{"formula": "CaYAsS", "sg": "R3m, rhombohedral", "xc": "HSE", "remark": "doubtful", "effective mass of electrons [mₑ]": 0.29}
{"formula": "ScZnIn2", "sg": "P4/mmm, tetragonal", "case": "neutral B interstitial defect (B_i), 32-atom cell", "xc": "GAM", "DOS within ~0.4 eV of E_F [states/eV per atom]": 0.379}
{"formula": "V2SiN2S2(11-20) surface", "sg": "P-6m2, hexagonal", "case": "6.0 Å film", "xc": "r²SCAN", "avg. NN distance r_NN [Å]": 1.952, "vertical distance between the film's topmost and bottommost nuclei [Å]": 6.368, "shortest nearest-neighbor distance [Å]": 1.633}
{"formula": "Ba4Cu3O6Se", "sg": "Im-3m", "case": "neutral O vacancy, 28-atom cell", "xc": "r²SCAN", "DOS within ~0.4 eV of E_F [states/eV per atom]": 0.206}
{"formula": "Mg2Y3Au3In(010) surface", "sg": "Amm2, orthorhombic", "case": "6.5 Å film", "xc": "HSE", "WF [eV]": 3.25}
{"formula": "V2WRh", "sg": "P4/mmm", "case": "(110) surface, 6.4 Å film", "xc": "HISS+SOC", "WF [eV]": 4.45}
{"formula": "CuSnSb(110) surface", "sg": "F-43m, cubic", "case": "9.1 Å film", "xc": "r²SCAN", "avg. NN distance r_NN [Å]": 2.696, "vertical distance between the film's topmost and bottommost nuclei [Å]": 7.078, "shortest nearest-neighbor distance [Å]": 2.603}
{"formula": "La3PtCu", "sg": "C2/m", "case": "(010) surface, 6.1 Å film", "xc": "GGA-PBEsol", "specific surface energy [J/m^2]": 1.12}